When Nb2Cr2CN (P4mm) (ε_[100] = +3%, uniaxial) is calculated with PBE, the density of states within about 0.2 eV of the Fermi level is 0.457 states/eV per atom, the energy relative to the unstrained cell is 12.55 meV/atom and the uniaxial stress, positive in tension is 11.16 GPa.
We ran LDA on CoPtCu (P3m1) (-1.6% biaxial strain in the (0001) plane) and found that its density of states within about 0.2 eV of the Fermi level is 0.905 states/eV per atom, its mean Fermi velocity is 3.793 10⁵ m/s, its spin polarisation near the Fermi level is -61.36 % and its largest spin moment on one atom is 1.660 μB.
We ran PBEsol on a sheet of SiS2 and found that its electron affinity is 3.9 eV.
When ZrNiSi2 (Pmc21) (+1.5% (100) biaxial strain, out-of-plane dimension fixed) is calculated with PBEsol, the calculated band gap is 0.0 eV.
We ran LDA on NaTmO2 (I41/amd) (+3% biaxial strain in the (001) plane) and found that its largest spin moment on one atom is 1.758 μB.
When PtCo3Si4 (Amm2) (ε_biax = +1.5% in the (010) plane) is calculated with PBEsol, the net magnetic moment is 0.2 μB/atom.
We ran PBEsol on VNiAg (Imm2) and found that its density of states at the Fermi level is 0.744 states/eV per atom and its mean Fermi velocity is 3.085 10⁵ m/s.
We ran r²SCAN on Al3P2As (Imm2) (remark: doubtful) and found that its mean electron effective mass is 0.32 m_e.
We ran EAM (force field) on CoPd2Ni3 (Amm2) (-3.6% (001) biaxial strain, out-of-plane dimension fixed) and found that its energy relative to the unstrained cell is 38.85 meV/atom and its mean in-plane stress, positive in tension is -15.74 GPa.
We ran PET-MAD-S 1.6 (machine-learned potential) on Cs2LiAsBr6 (P4/mmm) and found that its volume is 32 Å³/atom.
When MgCd4ZnTe6 (Cm) (+1% biaxial strain in the (001) plane) is calculated with PBE, the volume is 35 Å³/atom.
We ran GFN1-xTB (tight binding) on AlB5N6 (R32) (ε_biax = +2% in the (0001) plane) and found that its volume is 10 Å³/atom.